DFT results

Q: What does r²SCAN+rVV10 give for a free-standing (101) slab of polar orthorhombic (Pca21) ZrO2 with 8 cation layers (polar c axis, -1.5% in-plane biaxial strain, unpassivated, face labels refer to the polarization before relaxation) (remark: not checked against measurements; the film left that phase as it relaxed, and what it became depends on the search)?
A: The CN_eff (cation layer 1 from the polarization's positive face) is 5.2, the CN_eff (cation layer 2 from the polarization's positive face) is 6.1, the CN_eff (cation layer 3 from the polarization's positive face) is 7.0, the CN_eff (cation layer 4 from the polarization's positive face) is 6.5, the CN_eff (cation layer 5 from the polarization's positive face) is 6.5 and the CN_eff (cation layer 6 from the polarization's positive face) is 7.0.